According to optPBE-vdW, CrV4S4 in I4/m, no. 87 has a density of electronic states g(E) within roughly 0.2 eV on either side of the Fermi level of 0.711 states/eV per atom.

At the LDA+SOC level, GaZr6P2 in P-62m, no. 189 (+1.5% isotropic strain within the (0001) plane) shows a density of electronic states g(E) within roughly 0.2 eV on either side of the Fermi level of 0.386 states/eV per atom, an elastic strain energy of 6.644 meV per atom and an average in-plane normal stress (+ tensile, − compressive) of 3.822 GPa.

At the r²SCAN+rVV10 level, SrPdCoAl5 in Imm2 shows a density of electronic states g(E) within roughly 0.2 eV on either side of the Fermi level of 0.454 states/eV per atom.

At the r²SCAN+rVV10 level, Ti2VZrSi4 in Pmmm, no. 47 shows a density of electronic states g(E) within roughly 0.2 eV on either side of the Fermi level of 0.500 states/eV per atom.

According to AM05, AlRuBi2O6 in R-3m, no. 166 has a density of electronic states g(E) within roughly 0.2 eV on either side of the Fermi level of 0.339 states/eV per atom, a DOS spin polarization near EF of -80.70 % and a largest single-site spin moment (m_max) of 0.750 Bohr magnetons.

At the PBEsol level, Al5Ni2PtCo2 in P4mm, no. 99 shows a density of electronic states g(E) within roughly 0.2 eV on either side of the Fermi level of 0.516 states/eV per atom.

According to PBEsol, Ti3Te4 in C2/m, no. 12 (at 1.5 GPa) has a density of electronic states g(E) within roughly 0.2 eV on either side of the Fermi level of 0.778 states/eV per atom.

At the PBEsol level, RuTiZrHfN4 in P2/m, no. 10 (+3% isotropic strain within the (001) plane) shows a density of electronic states g(E) within roughly 0.2 eV on either side of the Fermi level of 0.729 states/eV per atom, an elastic strain energy of 22.19 meV per atom and an average in-plane normal stress (+ tensile, − compressive) of 11.40 GPa.

At the r2SCAN level, AuNi2ZrHf in Cmmm, no. 65 (+1% isotropic strain within the (001) plane) (remark: doubtful) shows a density of electronic states g(E) within roughly 0.2 eV on either side of the Fermi level of 0.560 states/eV per atom.

At the rVV10 level, 2H-vanadium(IV) telluride shows a density of electronic states g(E) within roughly 0.2 eV on either side of the Fermi level of 0.332 states/eV per atom, a DOS spin polarization near EF of -41.85 %, a Hill-averaged shear modulus GH of 18.60 GPa, a Hill-averaged Young's modulus of 47.33 GPa, a largest single-site spin moment (m_max) of 1.010 Bohr magnetons and an energy relative to the 1T phase of 8.94 meV per atom.

According to revTPSS, CuNi2 in P-3m1, no. 164 (-1.5% isotropic strain within the (0001) plane) has a density of electronic states g(E) within roughly 0.2 eV on either side of the Fermi level of 1.171 states/eV per atom, an avg. Fermi velocity vF of 2.839 10⁵ m/s, a DOS spin polarization near EF of -66.94 %, a largest single-site spin moment (m_max) of 0.479 Bohr magnetons, an elastic strain energy of 8.381 meV per atom and an average in-plane normal stress (+ tensile, − compressive) of -7.683 GPa.

According to HSE06, AlY3Mg2 in P-3m1, no. 164 has a density of electronic states g(E) within roughly 0.2 eV on either side of the Fermi level of 0.663 states/eV per atom.

At the PBEsol level, NiV in P4/nmm, no. 129 shows a density of electronic states g(E) within roughly 0.2 eV on either side of the Fermi level of 0.856 states/eV per atom and an avg. Fermi velocity vF of 2.690 10⁵ m/s.

According to r²SCAN+rVV10, Ni2Ru3Mo in Amm2, no. 38 (uniaxial [100] strain of -1%) has a density of electronic states g(E) within roughly 0.2 eV on either side of the Fermi level of 0.982 states/eV per atom, an elastic strain energy of 1.776 meV per atom and a uniaxial stress (+ tensile, − compressive) of -4.345 GPa.

According to HSE06, CuNiBa2As2 in P-6m2, no. 187 has a density of electronic states g(E) within roughly 0.2 eV on either side of the Fermi level of 0.236 states/eV per atom.

According to LDA, La2Pt3Hg3 in Amm2 (-1.6% biaxial strain in the (001) plane) has a density of electronic states g(E) within roughly 0.2 eV on either side of the Fermi level of 0.500 states/eV per atom.

According to vdW-DF3-opt2, InPt2 in P6_3/mmc, no. 194 (at 15 GPa) has a density of electronic states g(E) within roughly 0.2 eV on either side of the Fermi level of 0.276 states/eV per atom.

At the r2SCAN level, NiCo3 in I4/mmm, no. 139 (uniaxial [110] strain of +2%) shows a density of electronic states g(E) within roughly 0.2 eV on either side of the Fermi level of 0.794 states/eV per atom, a DOS spin polarization near EF of -66.61 %, a largest single-site spin moment (m_max) of 1.939 Bohr magnetons, an elastic strain energy of 3.300 meV per atom and a uniaxial stress (+ tensile, − compressive) of 4.671 GPa.

According to optB88-vdW, Pb3CGe2 in Imm2, no. 44 (at 6 GPa) has a density of electronic states g(E) within roughly 0.2 eV on either side of the Fermi level of 0.151 states/eV per atom.

At the LDA level, Cu2NiIr3 in P4mm, no. 99 shows a density of electronic states g(E) within roughly 0.2 eV on either side of the Fermi level of 0.989 states/eV per atom.

At the vdW-DF3-opt1 level, Y2Pd3ZnSi4 in P-4m2 shows a density of electronic states g(E) within roughly 0.2 eV on either side of the Fermi level of 0.309 states/eV per atom.

At the optB88-vdW level, Hf2TaSi2Ge in Cmmm shows a density of electronic states g(E) within roughly 0.2 eV on either side of the Fermi level of 0.479 states/eV per atom.

According to TPSS, Al3AgCo2 in P3m1, no. 156 (remark: doubtful: the run may have ended in a false, metastable or unconverged electronic or spin state) has a density of electronic states g(E) within roughly 0.2 eV on either side of the Fermi level of 1.119 states/eV per atom, a DOS spin polarization near EF of -3.93 % and a largest single-site spin moment (m_max) of 1.135 Bohr magnetons.

Experiment gives Ti (P63/mmc) a shear modulus of 43.8 GPa (293 K, isotropic aggregate). Experiment gives Ti (hcp, P63/mmc) a Young's modulus of 120 GPa. According to PBEsol, titanium in Fd-3m, no. 227 has a density of electronic states g(E) within roughly 0.2 eV on either side of the Fermi level of 1.237 states/eV per atom, a DOS spin polarization near EF of -30.66 %, a Hill-averaged shear modulus GH of 39.14 GPa, a Hill-averaged Young's modulus of 104.2 GPa, a c11 of 155.0 GPa and a c12 of 76.47 GPa.